Simulation summary

ZnMn₃S₂Te₂ in Pm by PBEsol => compression modulus 34 GPa
Ca2Ni3P4 in P-4m2 by PET-OMat-S (machine-learned potential) => compression modulus 106 GPa
AlAgZr₂ in P4/mmm by HSE06 => compression modulus 108 GPa
ScTiAu4Al2 in P4/mmm by MACE-MPA-0 (machine-learned potential) => compression modulus 124 GPa
AlY₂N₃ in P3̄m1 by PBEsol => compression modulus 186 GPa
ordered Hg₀.₂₅Cd₀.₇₅Se₀.₅Te₀.₅ in Cmm2 by PET-OMAD-S (machine-learned potential) => compression modulus 45 GPa
Zn₅MgS₃Se₃ in P3m1 by PBEsol => compression modulus 67 GPa
CrBa₂O₄ in I4/mmm by SevenNet-l3i5 (machine-learned potential) => compression modulus 75 GPa
VTaN₂ in Pmm2 by HSE06 => compression modulus 359 GPa
IrLiS₂ in P3̄m1 by PET-OMat-S (machine-learned potential) => compression modulus 76 GPa
ordered CuGa₀.₅Al₀.₅TeSe in C2 by MACE-MPA-0 (machine-learned potential) => compression modulus 51 GPa
Si2CSn in Fmm2 by PBEsol => compression modulus 92 GPa
InB₂N₃ in P3m1 by SevenNet-l3i5 (machine-learned potential) => compression modulus 195 GPa
WMoRu3Ag3 in Amm2 by PBEsol => compression modulus 204 GPa
Al₅Pt₄Rh in P4/mmm by PET-OMat-S (machine-learned potential) => compression modulus 182 GPa
Mg2HgSTe2 in Imm2 by MACE-MPA-0 (machine-learned potential) => compression modulus 37 GPa
HgZn4Se4Te in Imm2 by LDA => compression modulus 65 GPa
TaW2Ru in F-43m by PBEsol => compression modulus 295 GPa
AsSeBr in R3m by rev-vdW-DF2 => compression modulus 28 GPa
Ta₂MgC in R3m by PBEsol => compression modulus 150 GPa
AuPdBa₂P₂ in P6̄m2 by HSE06 => compression modulus 67 GPa
SrTiPt2Ga in I-4m2 by HSE06 => compression modulus 107 GPa
In₂LuS₄ in Imma by PET-MAD-S 1.6 (machine-learned potential) => compression modulus 60 GPa
ordered ZrIn₀.₅Ga₀.₅ in P4/mmm by HSE06 => compression modulus 107 GPa
Al₃Rh₂Ta in P4mm by MACE-MPA-0 (machine-learned potential) => compression modulus 178 GPa
Na4AuHCl2 in P2/m by PBEsol => compression modulus 22 GPa
GaWTaTi in F4̄3m by PBEsol => compression modulus 195 GPa
ZnSr₂O₃ in Pnma by rigid-ion Morse (force field) => compression modulus 85 GPa
AlMnCo₂ in P4/mmm by SevenNet-0 (machine-learned potential) => compression modulus 190 GPa
LaCsSeTe in R3m by PET-OMAD-S (machine-learned potential) => compression modulus 29 GPa
CuIr₂Ru in P4/mmm by PET-OMat-S (machine-learned potential) => compression modulus 256 GPa
ZnC₂N₂S₂ in C2/m by r²SCAN+rVV10 => compression modulus 25 GPa